First-principles data

Compound & Symmetry & Functional & Result \\
\hline
Sn2Hg2Sr & I4/mmm & DFT (PBEsol) & mass density 8.69 g cm⁻³; Fermi-level density of states 0.27 per eV per atom \\
LiGaSiTe4 & I-4 & r2SCAN meta-GGA & mass density 4.67 g cm⁻³; cohesive energy (E_coh) 3.06 eV/atom \\